Computed values

[r²SCAN+rVV10] (Te4)(S2O6) (P-1, no. 2): density = 4.70 g/cm³, energy above competing phases = 88 meV/atom, cohesive energy = 3.59 eV/atom, states at Fermi level = 0.15 per eV per atom
[PBEsol] zirconium niobium nitride (ZrNb2N2) (P63/mmc, no. 194), (10-11) slab: work function = 3.64 eV
[r2SCAN] ordered Hf0.125Ti0.875(110) (Im-3m, no. 229) (remark: perhaps lowered by a distortion): surface energy = 1.82 J/m²
[r²SCAN+rVV10] MgGe2Bi2 (P3m1, no. 156): formation energy = -0.03 eV per atom
[PET-OMat, harmonic, on a structure that the potential relaxed and DFT didn't] scandium silicide (Sc2Si) (P-62m, no. 189): lowest optical phonon at Γ (negative if imaginary) by a learned potential = 118 cm⁻¹, highest phonon at Γ without the LO shift by a learned potential = 337 cm⁻¹, lowest phonon among the waves that double the cell (negative if imaginary) by a learned potential = 83 cm⁻¹, most imaginary phonon (negative, or 0 if there is none) by a learned potential = 0 cm⁻¹, top of the phonon spectrum by a learned potential = 337 cm⁻¹, mean phonon frequency by a learned potential = 196 cm⁻¹
[r²SCAN+U] K2TiF6 (P-3m1): shear modulus = 16.9 GPa, Young's modulus = 43.5 GPa
[r²SCAN+rVV10] tin molybdenum nitride (SnMoN) (P-1, no. 2): volume = 16.0 Å³ per atom
[r2SCAN] YHf3N5 (P63/mmc): magnetic moment = 0.00 μB per atom
[r2SCAN] barium iron telluride (BaFeTe3) (Pca21, no. 29): density = 5.77 g/cm³, energy above competing phases = 81 meV/atom, cohesive energy = 3.53 eV/atom, states at Fermi level = 0.13 per eV per atom
[HSE06] silver magnesium indium telluride (AgMg2InTe4) (I-4, no. 82): theoretical least direct gap = 1.90 eV
[r²SCAN+U] Cr2Si5O12 (P-1): density = 2.53 g/cm³, energy above competing phases = 71 meV/atom
[r²SCAN+rVV10] Sc2ZrSiP2S12 (P-1, no. 2): theoretical band gap = 2.03 eV